Calculated properties

Compound & Space group & System & Method & Remark & Result \\
\hline
interstitial oxygen just below the aluminum-terminated (110) surface of Al3Ta & - & least strongly bound atom of the O adlayer (4.3 nm⁻², 3 per cell), lowest-energy site at a depth of up to 2.15 Å, other adatoms remaining on the surface & BEEF-vdW on rescaled rev-vdW-DF2 geometries & the same calculation in rev-vdW-DF2 missed its lab check on pure metals & energy relative to O on the surface 2.02 eV \\
amorphous SiO2 with 4.1 OH/nm² & - & bis(ethylcyclopentadienyl)ruthenium adsorbed on a full inhibitor layer of trimethoxy(phenyl)silane (bound by SiPh(OMe)3 + H* → SiC8H11O2* + CH4O; 2.1 per nm²), less one molecule per cell,, 1.45 nm² supercell & r²SCAN+rVV10 & not checked against measurements; one patch of a glass that a learned potential made; the reference layer relaxed to a lower form; the slab has a lower form & molecular adsorption energy (negative if bound) -0.95 eV \\
Cu native-oxide surrogate, Cu2O(100) with 5.6 bridging OH per square nanometer & - & reaction C2H3O2* + H2O → AcOH + OH* at a full inhibitor layer of acetic acid (bound by AcOH + OH* → C2H3O2* + H2O; 5.6 per nm²), at a gas pressure of 10 Pa, in a 1.43 nm² simulation cell & transition-state theory on rev-vdW-DF2//r²SCAN+rVV10 & r2SCAN+rVV10 missed its lab check on layers' densities and losses; the reference surface relaxed to a lower form; the top comes before the co-reactant splits & Arrhenius activation energy of the reaction from the adsorbed state (250 °C) 0.80 eV; log10 of the rate constant of the reaction from the adsorbed state in s⁻¹ (250 °C) 4.6; log10 of the reverse rate constant in s⁻¹ (250 °C) 2.9; log10 of the reaction probability per collision (250 °C) -9.8 \\
C11b WSi2(110) / one sheet of graphene / C11b WSi2(110) junction & - & bottom→top, matched at 4:13:4 surface cells, ≤ 1.2% strain, relative twists 16° then 16° between adjacent close-packed rows, zigzag edge direction of the sheet & r²SCAN+rVV10 & an idealized interface; a lower structure may exist & interlayer spacing (between the lower WSi2 and the graphene) 3.39 Å; shortest Si-C distance (between the lower WSi2 and the graphene) 3.36 Å; shortest W-C distance (between the lower WSi2 and the graphene) 3.44 Å \\
a-HfO2 sandwiched between two Ru(0001) electrodes & - & at interface 2 & DFT-r2SCAN & one small model of the interface; the same calculation in HSE06 failed its lab check on electron barriers & hole barrier from the Fermi level to the oxide's VBM 2.27 eV \\
yttrium (Y) & P63/mmc & (0001) extrinsic stacking fault & DFT-r2SCAN & not checked against measurements & fault energy 220 mJ/m²; fault energy before relaxation 230 mJ/m² \\
fcc rhodium metal & - & V_Rh-mediated In_Rh diffusion, path: the lowest for long-range travel & RPBE & the same calculation in PBEsol missed its lab check & migration volume (positive if pressure raises the barrier) 3.1 Å³; slope of the migration barrier with tensile biaxial strain in the (111) plane (minimum over orientations) -87 meV/%; slope of the migration barrier with tensile biaxial strain in the (111) plane (maximum over orientations) -51 meV/%; slope of the migration barrier with tensile strain under uniaxial stress along [100] (minimum over orientations) -126 meV/%; slope of the migration barrier with tensile strain under uniaxial stress along [100] (maximum over orientations) 50 meV/% \\
amorphous InGaZnO4 with 6.9 OH groups/nm² & - & O atom (bonded to O, and to Ga of the surface) of intact adsorbed O3, surface concentration Γ = 0.86 nm⁻² & PBEsol ΔSCF on r²SCAN+rVV10 geometries & not checked against measurements; one small patch, and a learned potential made the glass; the surface is metastable, as it has a lower form; a bond of the surface opens & core-level O 1s binding-energy shift (relative to O bonded to O in gaseous O3) -5.21 eV \\